DFT results

## Bi2O2S (bismuth oxysulfide) [No. 58]
optB88-vdW results
calculated smallest valence-to-conduction band gap at the same k-point: 1.147 eV

## Hf3Rh [No. 225], lattice fixed to that of Nb3Rh
r²SCAN results
lowest zone-center optical phonon frequency (negative if imaginary): 139.6 cm-1
EPC constant λ: 0.854
electron mean free path λ (300 K): 2.847 nm

## ScAgCuSi [No. 216], lattice fixed to that of ScAgCuAl
HSE results
mean density of states in a window of roughly ±0.2 eV centred on E_F: 0.266 states/eV per atom
mean magnitude of the group velocity on the Fermi surface: 8.426 10⁵ m/s

## Ca2MgS3 [No. 164]
SCAN results
formation energy per atom: -2.21 eV atom⁻¹